Simulation summary

[PBEsol] MnRuIrGe (space group F4̄3m), (1 1 0) surface plane, slab thickness = 4.2 Å: net magnetic moment = 0.80 μB/atom
[PBEsol] CoPt₂ (space group I4₁/amd): net magnetic moment = 0.83 μB/atom
[r2SCAN] CoNi₃Cu₂ (space group P3̄m1), (0001) surface plane, slab thickness = 12.2 Å: net magnetic moment = 0.61 μB/atom
[HSEsol] Mn₂Ag₂AlS₆ (space group C2/m), (1 1 0) surface plane, slab thickness = 9.7 Å: net magnetic moment = 0.64 μB/atom
[PBEsol] FeCuAl (space group P4/nmm), (1 0 0) surface plane, slab thickness = 5.8 Å: net magnetic moment = 0.81 μB/atom
[PBEsol] Pu2Pt (space group Pnma), (001) surface, 4.6 Å film: net magnetic moment = 3.80 μB/atom
[HSE06] MoGeO₄ (space group I4₁md): net magnetic moment = 0.33 μB/atom
[optB86b-vdW] Ru₃Ni (space group P6̄m2), (112̄0) surface plane, slab thickness = 5.3 Å: net magnetic moment = 0.17 μB/atom
[r2SCAN] Rb₂CoF₄ (space group I4/mmm), (0 0 1) surface plane, slab thickness = 6.8 Å: net magnetic moment = 0.43 μB/atom
[rev-vdW-DF2] CrFe₂Al (space group P4/mmm), (1 1 0) surface plane, slab thickness = 5.9 Å: net magnetic moment = 0.00 μB/atom
[r2SCAN] Zr₅RuFe₄ (space group P4/mmm): net magnetic moment = 0.32 μB/atom
[HISS] Zr₆FeCo₅ (space group Cmmm), (0 1 0) surface plane, slab thickness = 20.0 Å: net magnetic moment = 0.39 μB/atom
[HSE06] FrOsF6 (space group R-3), (11-20) surface, 12.1 Å film: net magnetic moment = 0.38 μB/atom
[r2SCAN+SOC] Mn₃FeB₂C₂ (space group Pm): net magnetic moment = 1.43 μB/atom
[PBEsol+SOC] Rb₂MgMnF₆ (space group P4/mmm) (remark: not the ground state): net magnetic moment = 0.50 μB/atom
[r2SCAN] W₂Cr₄GeSi (space group P4/mmm): net magnetic moment = 0.52 μB/atom
[LDA] CoNiCuAl (space group F4̄3m), (1 1 0) surface plane, slab thickness = 7.9 Å: net magnetic moment = 0.08 μB/atom
[r2SCAN] Cr₄AuGeC₂ (space group P6̄m2), (112̄0) surface plane, slab thickness = 7.2 Å (remark: doubtful): net magnetic moment = 0.83 μB/atom
[WC] Ca₂CrSbO₆ (space group P2₁/c), (0 1 0) surface plane, slab thickness = 11.0 Å: net magnetic moment = 0.20 μB/atom
[HSE06] MnFe₃PtPd (space group Pmm2), (1 1 0) surface plane, slab thickness = 4.3 Å: net magnetic moment = 2.51 μB/atom
[optB88-vdW] InMnI₃ (space group C2/m) (remark: not the ground state): net magnetic moment = 1.00 μB/atom
[HSE06] GdNiAl (space group P-62m), (10-10) surface, 11.8 Å film: net magnetic moment = 2.48 μB/atom
[HISS] EuC₂ (space group I4/mmm), (1 0 0) surface plane, slab thickness = 7.6 Å: net magnetic moment = 2.33 μB/atom
[r2SCAN] Cs₂LiFeCl₆, (110)-oriented film, ~14 Å thick (remark: not the ground state): net magnetic moment = 0.50 μB/atom